Calculated properties

With transition-state theory on optB88-vdW//r2SCAN+rVV10, we obtain for the reaction Ru(PhEt)(Et-chd·H)* + H2 → RuH(PhEt)* + Et-chd·H2 on amorphous SiO2 with 4.1 OH per nm², carrying the product of O-H* + Ru(PhEt)(Et-chd) → O-Ru(PhEt)(Et-chd·H)* (1.45 nm² cell, gas at 10 Pa) (remark: not checked against measurements; a higher saddle may lie on the way; a lower path may exist; one patch of a glass that a learned potential made; the precursor's own reaction is doubtful; the slab has a lower form) a log10 of the net rate per site in s⁻¹, ignoring competing reactions (150 °C) of -6.1, a log10 of the net rate per site in s⁻¹, ignoring competing reactions (250 °C) of -4.3, a log10 of the net rate per site in s⁻¹, ignoring competing reactions (350 °C) of -3.0 and a log10 of the net rate per site in s⁻¹, ignoring competing reactions (450 °C) of -2.1.